Relaxed structures from a DFT study of the reaction Si-N + HBr → Si-Br + H-N of one molecule with one Si-N bond in amorphous Si4O5N2

They can include metastable forms, forms that only their symmetry keeps from distorting, and reference structures, such as a clean host or a free molecule. Many lattices were held, and may come from another functional. Learned potentials proposed many of the starting structures, and made any amorphous part.

A cell of the film with the gas or its products, at a minimum along the reaction's path (1 Br, 1 H, 20 N, 50 O and 40 Si atoms), relaxed in r2SCAN+rVV10:
112
Lattice="11.6314 -0.2561 0.1706 -0.2457 10.8403 -0.216 0.1691 -0.2202 11.2723" pbc="T T T"
Si 8.228 3.34 0.133
O 3.539 6.382 0.089
O 6.822 9.819 0.196
N 11.243 9.162 0.539
O 7.867 4.83 0.731
N 8.381 8.05 0.676
O 10.607 0.789 0.937
O 2.031 8.244 0.866
O 5.301 0.973 0.985
O 5.372 4.981 1.049
N 2.654 1.908 1.327
O 8.884 2.531 1.387
Si 9.871 8.487 1.372
Si 3.025 7.114 1.451
Si 0.654 8.741 1.565
Si 7.603 9.414 1.593
O 0.068 3.042 1.825
Si 6.764 5.124 1.861
Si 4.122 1.4 2.026
Si 10.291 1.929 2.006
N 10.916 7.456 2.253
O 4.29 7.632 2.358
N 9.067 9.672 2.412
Si 1.515 2.582 2.455
O 2.129 6.288 2.501
O 6.696 6.562 2.603
O 6.441 9.748 2.661
O 4.677 2.686 2.842
O 6.965 3.998 3.005
N 1.135 9.546 2.963
O 3.771 0.218 3.113
O 2.039 3.882 3.279
Si 5.356 7.026 3.419
N 1.33 1.355 3.623
O 6.772 1.43 3.639
N 10.128 1.363 3.61
Si 6.057 2.853 3.647
Si 1.48 5.338 3.629
O 11.486 5.181 3.657
Si 10.727 6.622 3.718
Si 2.341 -0.038 3.855
Si 9.588 -0.252 4.039
Si 6.749 -0.102 4.149
O 4.712 5.733 4.212
O 9.181 6.364 4.179
Si 0.347 9.401 4.513
O 5.885 7.994 4.588
Si 11.499 1.117 4.665
N -0.085 7.789 4.777
N 10.729 10.309 4.801
N 7.944 10.551 4.827
O 5.245 10.416 4.88
H 4.515 3.291 5.016
N 5.546 3.367 5.237
O 1.747 5.836 5.178
N 1.782 10.113 5.282
Si 5.47 5.112 5.522
O 6.92 5.757 5.521
Si 8.512 5.848 5.567
Si 5.293 9.005 5.691
O 0.059 2.342 5.773
Br 3.018 2.385 5.927
O 9.013 4.347 5.871
Si 0.807 6.925 5.963
O 3.826 8.535 6.045
O 9.077 1.864 6.445
Si 8.128 0.574 6.541
O 6.69 1.31 6.645
Si 2.505 9.266 6.625
Si 5.172 1.935 6.772
O 8.847 6.828 6.801
O 4.678 5.38 6.896
O 1.55 7.991 6.904
O 6.165 9.048 7.038
Si 8.991 3.332 7.119
O 11.337 6.055 7.143
O 4.485 0.533 7.3
Si 11.462 2.014 7.551
N 8.291 10.485 7.737
O 11.101 0.438 7.84
Si 10.102 6.9 7.822
N 10.427 3.322 7.993
O 10.346 8.511 7.989
N 5.203 2.99 8.095
O 1.169 2.623 8.223
O 7.776 3.7 8.158
O 2.853 9.768 8.178
Si 9.919 10.097 8.248
Si 4.431 4.519 8.265
Si 6.903 9.657 8.352
O 2.862 4.656 8.598
Si 4.287 -0.013 8.8
Si 6.487 3.441 9.148
O 9.842 5.894 9.11
Si 1.636 3.806 9.229
O 7.526 8.401 9.206
Si 10.474 4.378 9.344
N 5.944 -0.269 9.429
O 0.397 4.775 9.617
N 5.514 4.863 9.578
O 10.162 10.241 9.835
N 4 1.062 10.113
O 9.603 3.537 10.425
N 6.942 2.398 10.507
O 2.141 3.056 10.549
O 1.329 0.485 10.585
Si 5.723 0.994 10.656
Si 7.335 8.11 10.78
Si 2.552 1.532 10.914
Si 5.23 5.707 11.02
O 6.149 7.047 11.005
Si 11.53 -0.418 11.209

A cell of the film after the reaction (1 Br, 1 H, 20 N, 50 O and 40 Si atoms), relaxed in r2SCAN+rVV10:
112
Lattice="11.6314 -0.2561 0.1706 -0.2457 10.8403 -0.216 0.1691 -0.2202 11.2723" pbc="T T T"
Si 8.236 3.334 0.124
O 3.524 6.364 0.083
O 6.794 9.821 0.212
N 11.241 9.156 0.532
O 7.869 4.821 0.725
N 8.37 8.055 0.672
O 10.624 0.782 0.949
O 2.029 8.246 0.868
O 5.3 1.032 0.993
O 5.364 4.957 1.031
N 2.658 1.942 1.33
O 8.886 2.52 1.373
Si 3.005 7.094 1.444
Si 9.863 8.495 1.366
Si 0.649 8.74 1.567
Si 7.591 9.405 1.598
O 0.06 3.055 1.815
Si 6.752 5.084 1.851
Si 4.117 1.428 2.043
Si 10.291 1.932 2
N 10.901 7.465 2.259
O 4.273 7.566 2.37
N 9.06 9.688 2.401
Si 1.506 2.601 2.451
O 2.078 6.29 2.483
O 6.689 6.512 2.612
O 6.433 9.669 2.685
O 4.628 2.698 2.925
O 6.943 3.93 2.966
N 1.131 9.554 2.961
O 3.766 0.215 3.095
O 2.003 3.9 3.283
Si 5.338 6.951 3.423
N 1.331 1.367 3.614
O 6.716 1.366 3.595
N 10.122 1.379 3.608
Si 1.452 5.354 3.635
Si 6.038 2.81 3.664
O 11.456 5.196 3.686
Si 10.707 6.642 3.73
Si 2.339 -0.027 3.846
Si 9.581 -0.238 4.03
Si 6.729 -0.15 4.15
O 4.724 5.61 4.181
O 9.163 6.387 4.201
Si 0.342 9.421 4.511
O 5.815 7.927 4.602
Si 11.5 1.127 4.655
N -0.101 7.814 4.781
N 10.722 10.324 4.794
N 7.937 10.55 4.82
O 5.23 10.37 4.884
O 1.744 5.874 5.174
N 1.777 10.144 5.279
N 5.965 3.317 5.358
Si 5.472 5.049 5.517
O 6.898 5.783 5.526
H 6.971 3.354 5.587
Si 8.488 5.871 5.585
Br 3.24 2.635 5.721
Si 5.267 8.963 5.7
O 0.068 2.349 5.761
O 8.98 4.356 5.888
Si 0.797 6.953 5.964
O 3.796 8.531 6.076
O 9.031 1.879 6.428
Si 8.124 0.555 6.544
Si 2.486 9.298 6.633
O 6.66 1.208 6.705
Si 5.183 1.966 6.735
O 8.835 6.835 6.827
O 4.689 5.362 6.881
O 1.512 8.034 6.911
O 6.157 9.031 7.036
Si 9.015 3.332 7.136
O 11.331 6.061 7.135
O 4.378 0.624 7.273
Si 11.503 2.009 7.539
N 8.301 10.472 7.734
O 11.11 0.442 7.833
Si 10.104 6.901 7.832
N 10.455 3.31 7.991
O 10.351 8.51 8.005
N 5.231 2.992 8.089
O 1.228 2.627 8.173
O 7.799 3.703 8.169
O 2.843 9.801 8.18
Si 9.928 10.099 8.249
Si 4.45 4.513 8.258
Si 6.89 9.665 8.344
O 2.886 4.664 8.601
Si 4.27 0.041 8.772
Si 6.5 3.445 9.15
O 9.853 5.885 9.113
Si 1.658 3.805 9.207
O 7.5 8.414 9.216
Si 10.49 4.371 9.343
N 5.93 -0.236 9.399
O 0.417 4.772 9.593
N 5.527 4.87 9.571
O 10.174 10.259 9.834
N 4.001 1.087 10.115
O 9.62 3.531 10.424
N 6.953 2.401 10.502
O 2.125 3.057 10.54
O 1.341 0.484 10.596
Si 5.716 1.012 10.651
Si 7.311 8.116 10.787
Si 2.555 1.544 10.92
Si 5.222 5.7 11.016
O 6.131 7.047 11.019
Si 11.54 -0.418 11.212

A cell of the film with the gas or its products, at a minimum along the reaction's path (1 Br, 1 H, 20 N, 50 O and 40 Si atoms), relaxed in r2SCAN+rVV10:
112
Lattice="11.5754 -0.0399 0.2041 -0.0436 11.2367 -0.0769 0.205 -0.0752 11.602" pbc="T T T"
N 2.466 0.125 0.053
N 1.183 5.103 0.291
O 4.819 6.011 0.338
Si 11.521 6.249 0.277
O 3.217 8.73 0.295
O 0.697 7.72 0.396
O 8.958 1.208 0.518
O 8.993 7.954 0.453
Si 10.425 0.504 0.703
H 8.262 3.217 0.873
O 6.317 0.901 1.006
Si 2.004 8.264 1.245
O 6.108 8.719 1.386
Br 7.384 4.051 1.635
N 10.346 5.94 1.56
Si 2.45 0.054 1.784
Si 4.191 5.976 1.838
Si 1.863 5.358 1.918
Si 9.503 7.44 1.905
O 11.118 3.105 2.042
N 2.695 6.865 1.98
N 1.518 9.772 2.017
O 3.984 11.033 2.055
N 3.304 4.437 2.186
N 11.001 0.337 2.323
Si 5.336 0.764 2.3
O 10.527 8.65 2.426
N 1.936 1.614 2.453
Si 10.74 4.616 2.637
Si 0.207 1.854 2.687
O 4.683 2.186 2.734
Si 6.466 7.808 2.681
Si 11.475 9.949 2.749
O 5.402 6.559 2.76
N 8.137 7.293 2.917
Si 3.213 2.851 2.966
N 0.659 5.253 3.125
O 6.222 0.079 3.446
O 9.721 4.29 3.881
N 6.536 8.699 4.172
O 11.583 10.065 4.365
N 11.457 2.297 4.533
Si 8.085 7.986 4.504
N 2.774 3.036 4.622
O 9.127 9.196 4.638
Si 6.267 10.31 4.627
O 8.701 1.951 4.829
Si 0.587 5.795 4.752
Si 9.905 3.043 4.919
Si 1.157 2.962 5.282
O 10.667 6.455 5.307
Si 10.357 9.913 5.381
N 1.396 7.087 5.529
O 4.98 10.387 5.599
O 7.412 10.982 5.574
O 0.737 4.485 5.691
O 8.148 6.956 5.741
Si 8.575 0.822 6.016
O 10.017 0.091 6.066
O 4.588 1.662 6.124
Si 3.346 2.674 6.217
Si 11.375 7.458 6.404
O 9.876 3.517 6.481
O 10.749 8.919 6.567
N 1.726 2.242 6.74
Si 4.844 0.25 6.846
Si 1.914 7.167 7.164
O 2.646 8.589 7.224
O 3.829 3.805 7.275
Si 8.03 6.614 7.31
O 7.235 5.224 7.543
N 8.451 1.507 7.576
O 3.48 11.042 7.564
O 2.836 6.055 7.796
N 0.308 7.208 7.821
O 6.037 0.362 7.936
Si 9.588 2.773 7.912
O 7.138 7.811 7.903
O 9.421 6.527 8.14
Si 3.469 9.552 8.164
Si 1.059 2.395 8.316
O 4.999 9.062 8.341
Si 3.024 4.599 8.435
O 11.005 2.268 8.488
O 6.348 2.905 8.464
Si 7.047 1.442 8.559
Si 7.242 4.207 8.808
Si 5.918 7.896 8.93
O 8.807 3.729 8.987
N 1.575 3.87 9.056
Si 10.589 7.146 9.126
O 1.659 1.18 9.243
O 5.021 6.591 9.189
O 2.827 9.602 9.62
O 9.908 8.541 9.682
N 3.706 4.616 10.021
O 7.392 1.203 10.125
O 6.588 4.833 10.148
Si 5.103 5.486 10.393
O 11.028 6.244 10.42
O 6.556 8.055 10.409
Si 2.21 4.062 10.695
Si 1.736 1.222 10.861
Si 3.554 9.985 11
O 5.178 10.184 11.01
Si 9.37 9.167 11.088
N 7.905 10.089 11.267
O 2.402 2.611 11.364
O 11.746 1.256 11.504
Si 6.435 9.237 11.48
Si 7.74 0.54 11.556
O 10.531 10.172 11.605

A cell of the film with the gas or its products, at a minimum along the reaction's path (1 Br, 1 H, 20 N, 50 O and 40 Si atoms), relaxed in r2SCAN+rVV10:
112
Lattice="11.5754 -0.0399 0.2041 -0.0436 11.2367 -0.0769 0.205 -0.0752 11.602" pbc="T T T"
N 2.479 0.113 0.057
H 7.121 4.327 0.233
N 1.189 5.09 0.293
Si 11.528 6.239 0.28
O 3.232 8.717 0.303
O 4.842 5.988 0.35
O 0.708 7.71 0.395
O 8.979 1.181 0.536
O 8.997 7.949 0.457
Si 10.44 0.488 0.709
O 6.328 0.873 1.018
Si 2.015 8.25 1.248
O 6.128 8.731 1.395
Br 7.405 4.021 1.613
N 10.352 5.933 1.56
Si 2.462 0.039 1.789
Si 1.868 5.343 1.922
Si 4.202 5.964 1.853
Si 9.509 7.434 1.909
O 11.146 3.091 2.04
N 2.7 6.848 1.978
N 1.53 9.757 2.022
O 3.995 11.015 2.062
N 3.312 4.424 2.193
N 11.02 0.323 2.329
Si 5.346 0.747 2.308
O 10.538 8.638 2.432
N 1.951 1.6 2.458
Si 10.742 4.596 2.625
Si 0.222 1.841 2.687
O 4.694 2.171 2.737
Si 6.471 7.813 2.689
O 5.383 6.591 2.776
Si 11.487 9.936 2.755
N 8.144 7.292 2.923
Si 3.225 2.836 2.97
N 0.658 5.239 3.126
O 6.224 0.076 3.469
O 9.705 4.259 3.857
N 6.546 8.696 4.184
O 11.594 10.056 4.371
N 11.466 2.287 4.534
Si 8.093 7.98 4.511
N 2.785 3.022 4.627
Si 6.274 10.302 4.645
O 9.138 9.187 4.651
O 8.707 1.933 4.831
Si 0.592 5.781 4.751
Si 9.911 3.027 4.913
Si 1.166 2.95 5.284
O 10.672 6.442 5.309
Si 10.37 9.904 5.388
N 1.404 7.072 5.53
O 4.99 10.374 5.623
O 7.42 10.97 5.593
O 0.744 4.473 5.692
O 8.151 6.948 5.75
Si 8.584 0.81 6.027
O 10.028 0.081 6.076
O 4.596 1.65 6.139
Si 3.354 2.663 6.222
Si 11.384 7.444 6.406
O 9.879 3.509 6.474
O 10.764 8.907 6.572
N 1.734 2.232 6.743
Si 4.854 0.24 6.865
Si 1.924 7.158 7.164
O 2.65 8.585 7.221
O 3.836 3.8 7.277
Si 8.042 6.622 7.322
N 8.459 1.503 7.585
O 7.227 5.244 7.574
O 3.491 11.032 7.586
O 2.853 6.055 7.806
N 0.32 7.194 7.823
Si 9.599 2.768 7.91
O 7.167 7.83 7.921
O 6.046 0.357 7.957
O 9.435 6.517 8.143
Si 3.472 9.536 8.172
Si 1.069 2.386 8.32
Si 3.032 4.594 8.437
O 4.999 9.035 8.351
O 11.015 2.266 8.486
O 6.358 2.903 8.467
Si 7.059 1.437 8.575
Si 7.256 4.2 8.81
Si 5.938 7.887 8.941
O 8.82 3.732 8.982
N 1.586 3.863 9.058
Si 10.603 7.138 9.13
O 1.669 1.172 9.246
O 5.076 6.552 9.177
O 2.831 9.579 9.629
O 9.92 8.531 9.685
N 3.713 4.612 10.026
O 7.402 1.218 10.143
O 6.61 4.796 10.188
Si 5.108 5.475 10.402
O 11.038 6.233 10.422
O 6.551 8.041 10.43
Si 2.216 4.051 10.699
Si 1.748 1.209 10.865
Si 3.564 9.971 11.005
O 5.186 10.178 11.008
Si 9.381 9.162 11.091
N 7.917 10.089 11.253
O 2.418 2.6 11.363
O 11.762 1.239 11.508
Si 6.449 9.242 11.485
Si 7.764 0.546 11.572
O 10.552 10.153 11.612

A cell of the film after the reaction (1 Br, 1 H, 20 N, 50 O and 40 Si atoms), relaxed in r2SCAN+rVV10:
112
Lattice="11.5754 -0.0399 0.2041 -0.0436 11.2367 -0.0769 0.205 -0.0752 11.602" pbc="T T T"
N 2.434 0.17 0.066
O 3.133 8.74 0.164
N 1.183 5.171 0.293
O 4.845 5.994 0.321
Si 11.495 6.279 0.282
O 10.156 10.359 0.281
O 0.653 7.755 0.42
O 8.946 8.004 0.489
Si 10.122 0.754 0.629
O 6.26 0.974 0.834
Si 2.002 8.282 1.202
O 6.058 8.7 1.393
N 10.31 5.948 1.549
Si 2.48 0.071 1.784
Si 4.204 5.985 1.815
Si 1.863 5.424 1.925
N 2.731 6.912 1.94
Si 9.482 7.447 1.913
Br 8.723 2.156 2.024
N 1.534 9.794 2.004
O 4.013 11.054 2.018
O 11.406 3.261 2.094
Si 5.366 0.81 2.18
N 3.287 4.469 2.179
N 10.954 0.375 2.452
N 1.966 1.603 2.488
O 10.538 8.625 2.46
Si 0.284 1.948 2.726
O 4.693 2.213 2.697
Si 10.787 4.697 2.667
Si 6.455 7.794 2.677
O 5.407 6.536 2.761
Si 11.512 9.895 2.762
N 8.127 7.28 2.932
H 10.113 0.454 3.046
Si 3.224 2.885 2.965
N 0.659 5.436 3.142
O 6.305 0.094 3.273
O 9.754 4.361 3.899
N 6.53 8.723 4.14
O 11.594 10.022 4.38
Si 8.071 8.017 4.501
Si 6.273 10.36 4.486
N 11.431 2.342 4.557
N 2.72 3.127 4.604
O 9.124 9.224 4.607
Si 0.558 5.9 4.777
O 8.642 2.059 4.907
Si 9.883 3.108 4.947
Si 1.115 3.043 5.297
O 4.907 10.477 5.344
O 10.634 6.535 5.363
Si 10.341 9.931 5.376
O 7.402 11.017 5.46
N 1.36 7.176 5.569
O 0.699 4.567 5.688
O 8.13 7.039 5.774
O 10.001 0.148 5.957
Si 8.541 0.849 5.997
O 4.508 1.737 5.975
Si 3.296 2.755 6.195
O 9.876 3.548 6.52
Si 11.346 7.534 6.464
Si 4.754 0.294 6.617
O 10.688 8.988 6.613
N 1.689 2.311 6.747
Si 1.896 7.219 7.194
O 2.689 8.599 7.229
O 3.804 3.836 7.285
Si 8.028 6.718 7.348
O 3.435 11.064 7.389
O 5.981 0.399 7.64
N 8.429 1.472 7.579
O 7.258 5.32 7.568
O 2.783 6.068 7.798
Si 9.551 2.756 7.927
N 0.305 7.315 7.875
O 7.117 7.904 7.935
Si 3.467 9.634 8.119
O 6.319 2.975 8.245
O 9.415 6.677 8.186
Si 1.017 2.426 8.335
Si 6.91 1.469 8.376
Si 2.985 4.621 8.445
O 4.977 9.124 8.379
O 10.971 2.268 8.498
Si 7.213 4.223 8.757
Si 5.871 7.919 8.937
O 8.753 3.712 8.981
N 1.537 3.897 9.073
O 5.018 6.569 9.13
Si 10.589 7.265 9.183
O 1.571 1.212 9.295
O 2.784 9.794 9.546
O 9.978 8.67 9.788
O 6.896 1.111 9.931
N 3.671 4.641 10.025
O 6.541 4.766 10.125
Si 5.089 5.485 10.366
O 10.998 6.296 10.434
O 6.448 8.011 10.444
Si 2.179 4.097 10.71
Si 1.66 1.263 10.915
Si 3.503 10.048 10.954
O 5.124 10.188 11.017
O 9.136 1.072 11.125
Si 9.323 9.258 11.171
N 7.798 10.085 11.221
Si 7.592 0.55 11.259
O 2.352 2.651 11.392
Si 6.362 9.22 11.488
O 11.712 1.3 11.672
